We ran optB88-vdW on an atomically thin sheet of Mo₂ReS₅Se (space group No. 8) (2-layer-thick film) (remark: doubtful) and found that its work function is 4.4 eV.
When a TiVSi₄(010) slab (space group No. 38) (3.5 Å thick film) is calculated with DFT-PBEsol, the work function is 4.4 eV.
We ran DFT-r2SCAN on the (11-20) surface of CSi3 (space group P3m1) (10.1 Å film) and found that its work function is 4.6 eV.
We ran DFT-r2SCAN on the (010) surface of YCoC2 (space group Amm2) (11.3 Å film) and found that its work function is 4.1 eV.
When a slab cut parallel to the (001) plane of TaAl₁₂ (~8 Å thick, outermost Al replaced by Ag) is calculated with DFT-PBE, the work function is 4.4 eV.
In the lab, As (R-3m) shows a work function of 4.79 eV (photoelectric). When an atomically thin sheet of gray As (4-layer-thick film) is calculated with PBEsol+D3(BJ) (remark: doubtful), the work function is 4.4 eV.
We ran DFT-r2SCAN on the (111) surface of fluorite-type Al2Cu (space group Fm-3m) (16.5 Å film) and found that its work function is 4.4 eV.
When a MoP(101̄0) slab (space group No. 194) (11.1 Å thick film) is calculated with DFT (LDA), the work function is 5.0 eV.